Crystal, Symmetry, System, measured, Method, Remark, Result
Cs2TeI6, "Fm-3m, No. 225", "(111) facet, 6.7-Å-thick slab", -, HSE06@PBE, -, computed lowest direct bandgap 2.414 eV
Au3Cu, -, "thin (111)-oriented layer, approx. thickness 9 Å, Mg instead of the outermost Au", -, PBEsol, -, nearest-neighbor distance averaged over all atoms 2.726 Å; geometric thickness (center to center of the outermost atoms) 7.031 Å; shortest interatomic distance between a substituted site and the remainder of the film 2.816 Å
Cd3ZnTeSe3, "R3m, No. 160", -, -, PET-OMAD-S (machine-learned potential), -, polycrystalline transverse sound velocity 1.737 km/s; Debye characteristic temperature from elastic data 191.3 K
In2Ga3Sb5, Cm, "neutral Ga interstitial, 30-atom cell, from the pure elements", -, PET-OMat-S (machine-learned potential), -, E_form 0.96 eV
tetragonal YC2, -, "Y-site Ca (Ca_Y), 1/8 substitution", -, r2SCAN, -, a-axis length 3.692 Å; unit-cell edge length c 6.201 Å; mean dopant-site bond length (CN = 10) 2.677 Å; volume change per atom 1.105 %
Ti3ZrCrN5, "Cm, No. 8", -, -, LAK, -, total magnetic moment per atom 0.24 μB per atom
ordered Sc0.8Al0.2N, "C2/m, No. 12", "neutral missing Sc atom (v_Sc) (site 1 of 2), pure-element reservoirs, 30-atom supercell", -, TPSS, doubtful: it includes the strain energy of another functional's geometry, E_form 9.38 eV
CoAgCu, "I4mm, No. 107", -, -, LDA, -, electronic density of states near the Fermi level (within about 0.2 eV) 1.087 states/eV per atom; average Fermi velocity 2.837 10⁵ m/s; spin polarization near the Fermi level -72.31 %; max. atomic spin moment ms 1.480 μ_B
ZrAgGe, "I4/mmm, No. 139", "(001) facet, 21.5-Å-thick slab", -, PBEsol, -, surface energy per unit area 1.68 J m⁻²
PbSnSTe, "R3m, No. 160", "(11-20) facet, 6.5-Å-thick slab", -, HSE06, -, EA 3.89 eV
PbSn4Se5, I4/mmm, "(100) surface, 6.3 Å film", -, PBEsol, -, work function 4.26 eV
B2 CoAl, Pm-3m, "(110) surface, 18.1 Å film", -, PBE, -, work function 4.86 eV
InScO3, R3c, "(11-20) surface, 5.4 Å film", -, PBEsol, -, EA 3.81 eV
In2GaAlSb4, Pmm2, -, -, r2SCAN, -, bulk modulus B0 50 GPa
ordered Ga0.8Al0.2As, "Imm2, No. 44", "(100) facet, 4.0-Å-thick slab", "Ga0.8Al0.2As (alloy, F-43m): band gap 1.76 eV (film, low temperature, -400 mV bias, photocurrent onset)", HSE06@PBE, "doubtful: the k-points may have missed a band edge, or a crossing of bands", computed E_gap 2.26 eV
ordered LiBr0.5Cl0.5, "P4/mmm, No. 123", -, -, PET-MAD-S 1.6 (machine-learned potential), -, volume 18.6 Å³/atom
ordered InTe0.5S0.5, "Pmn21, No. 31", -, -, SevenNet-0 (machine-learned potential), -, lowest zone-center optical phonon frequency (negative if imaginary) 25.52 cm⁻¹
α-NaFeO2, R-3m, "As substituting for O, 1 in 14", -, r2SCAN, not the ground state, electronic density of states near the Fermi level (within about 0.4 eV) 0.190 states/eV per atom; spin polarization near the Fermi level -93.47 %; net spin magnetisation per cell 30 μ_B; max. atomic spin moment ms 3.885 μ_B
LiAgFeNi3O8, "R3m, No. 160", -, -, MACE-MPA-0 (machine-learned potential), -, volume 10.8 Å³/atom
α-Sn, -, "(111) facet, 3.8-Å-thick slab passivated with hydrogen", -, PET-OMat-S (machine-learned potential), -, γ (relative to bulk and molecular H2) 0.310 J m⁻²
MnCoS2, "R-3m, No. 166", -, -, MACE-MPA-0 (machine-learned potential), -, bulk modulus B0 82 GPa
NiFe, "P-6m2, No. 187", "(11-20) facet, 4.9-Å-thick slab", -, PBEsol, -, electronic density of states near the Fermi level (within about 0.2 eV) 0.995 states/eV per atom; spin polarization near the Fermi level -67.49 %; max. atomic spin moment ms 2.933 μ_B
K2TaNbO6, "Fm-3m, No. 225", "neutral missing Ta atom (v_Ta), supercell size: 40 atoms", -, PBE, "doubtful: the moment doesn't fit the electron count, so bands are partly filled on this k-mesh", net spin magnetisation per cell 4.583 μ_B; max. atomic spin moment ms 0.563 μ_B
Al5In3N8, Cm, -, -, PET-OMat-S (machine-learned potential), -, volume 12.5 Å³/atom